## iron antimonate in I4$_{1}$md, no. 109, share: 14
HSE06 with 14% exact exchange results
HSE06 bandgap (14% HF exchange): 1.72 eV